According to PBEsol+U, barium chromate (BaCrO₄) in I4₁/a ([100] axis strained by -1.5%, remaining dimensions unchanged) has a computed min. direct gap of 2.732 eV. Measurements on unstrained BaCrO4 (Pnma) find a band gap of 2.63 eV.

At the revTPSS level, Ti₃N₂ in R-3c shows a computed band gap E_g of 0.00 eV.

According to rSCAN, TaMoS₄ in P-6m2 has a D(E) averaged from about 0.2 eV below to about 0.2 eV above E_F of 0.400 states/eV per atom.

At the r2SCAN+D3(BJ) level, C6H14N4O4Te2 in P-1 shows a computed min. direct gap of 1.923 eV.

At the PBEsol level, Pb₂ZrO₄ in I4/mmm (at a pressure of 12 GPa) shows a cell volume per atom of 14.4 Å^3/atom.

At the GLLB-SC level, As₂SO₂ in C2 (ε_biax = +3% in the (001) plane) shows an average electron effective mass of 0.99 m0.

At the r2SCAN+rVV10 level, SrAsH in R3m (+0.75% biaxial strain in the (0001) plane) shows an average electron effective mass of 0.37 m0.

At the r2SCAN level, Zr₂CrAg in P4/mmm (under biaxial strain of +2% in the (001) plane, other dimensions fixed) shows an average nearest-neighbor distance of 2.864 Å, a minimum distance from Cr to its nearest neighbors of 2.789 Å and a longest Cr–neighbour distance in the first coordination sphere of 2.789 Å.

According to LDA, CsCaSbCl₆ in P312 (ε_biax = +1% in the (0001) plane) (remark: doubtful: it relaxed to a cell whose proportions differ from the given one's by over 8%) has a cell volume per atom of 31.5 Å^3/atom.

At the rMS-RPBEl level, Ti4NbCo5 in P4/mmm shows a D(E) averaged from about 0.2 eV below to about 0.2 eV above E_F of 0.749 states/eV per atom, a DOS spin polarization near E_F of 32.14 % and a largest on-site spin moment of 1.153 Bohr magnetons.

According to PBEsol, Cd₃Mg₂S₃Te₂ in I-4m2 (remark: doubtful) has a low-frequency dielectric constant of 9.5.

According to LDA, MgLa₂SiSe₆ in R-3 has a computed band gap E_g of 0.68 eV.

According to PBEsol, Ta₅Al in C2/m (at a pressure of 9 GPa) has a D(E) averaged from about 0.2 eV below to about 0.2 eV above E_F of 0.779 states/eV per atom.

According to PET-MAD-S 1.6 (machine-learned potential), Pb₄STe₃ in R-3m (under biaxial strain of +3% in the (0001) plane, other dimensions fixed) has an E_strain of 16.34 meV atom⁻¹ and an average in-plane stress (tensile positive) of 2.493 GPa.

At the PBEsol+D3(BJ) level, AlAsSSe3 in P1 (remark: doubtful: it includes the strain energy of another functional's geometry) shows a formation enthalpy of -0.24 eV/atom.

At the HSE06 level, V₂MoGe₂ in P4/mbm (ε_biax = -1% in the (110) plane) shows a D(E) averaged from about 0.2 eV below to about 0.2 eV above E_F of 0.525 states/eV per atom, an E_strain of 3.166 meV atom⁻¹ and an average in-plane stress (tensile positive) of -3.696 GPa.

At the PBEsol+DMFT level, Li₂RhGa in F-43m (ε_biax = -2.4% in the (001) plane) shows a highest long-lived on-site d-electron moment in the paramagnetic (PM) phase of 0.016 Bohr magnetons, a largest unscreened (instantaneous) d-shell local moment of 1.083 Bohr magnetons and a quasiparticle mass enhancement 1/Z of 1.054.

At the PBEsol level, Al4ZrGeS10 in Amm2 (-1% biaxial strain in the (100) plane) shows a reciprocal of the direction-averaged inverse hole effective mass of 0.531 m0, an E_strain of 1.833 meV atom⁻¹ and an average in-plane stress (tensile positive) of -1.348 GPa.

According to PET-OMat-S (machine-learned potential), Ti3Co3Ge2Si in P-62m (-3% uniaxial strain along [11-20], other dimensions held) has an E_strain of 10.91 meV atom⁻¹ and a uniaxial stress (+ tensile, − compressive) of -8.983 GPa.

According to r2SCAN+D3(BJ), C16H30Si2 in P-1 (at 1.5 GPa) (remark: doubtful: two programs disagree under rVV10) has a reciprocal of the direction-averaged inverse hole effective mass of 2.565 m0.

At the PBEsol level, YSc₂AlN₄ in C2/m (ε_biax = -1% in the (010) plane) shows a cell volume per atom of 11.2 Å^3/atom.

According to LDA, Mg5Se4Te in I4/m has a cell volume per atom of 21.1 Å^3/atom.

At the r2SCAN level, Cd₅Cu in Pmmm shows a ρ of 8.727 g/cc, an average nearest-neighbor distance of 2.875 Å, a unit cell dimension a of 2.992 Å, a b-axis lattice constant of 3.406 Å, a lattice parameter c of 11.68 Å and a shortest Cu–X distance (X any atom) of 2.758 Å.

According to optB88-vdW, InSnSe in R-3m has a computed band gap E_g of 0.00 eV.